Computed values

Compound  Symmetry  Case  experiment  Functional  Result
Ru7B3  P63mc  (10-10) in-plane biaxial strain of +1%  unstrained Ru7B3 (P63mc): density 10.789 g/cm³ (X-ray); unstrained Ru7B3 (Ru7B3 type, P63mc): a = 7.47, c = 4.71 Å  DFT-r2SCAN  lattice parameter c 4.758 Å; density 10.68 g/cm3; average nearest-neighbor distance 2.136 Å; shortest Ru nearest-neighbour distance 2.123 Å; longest Ru–neighbour distance in the first coordination sphere 2.222 Å; lattice strain perpendicular to the (10-10) planes -0.908 %
LaGaSc2O6  R3  -2.4% biaxial strain in the (10-10) plane  -  DFT-PBE  lattice parameter c 13.89 Å; density 5.463 g/cm3; average nearest-neighbor distance 2.042 Å; shortest Sc nearest-neighbour distance 2.034 Å; longest Sc–neighbour distance in the first coordination sphere 2.206 Å; lattice strain perpendicular to the (10-10) planes 2.101 %